## Ca4As2BrI [R-3m]
HSE results
computed band gap Eg: 2.23 eV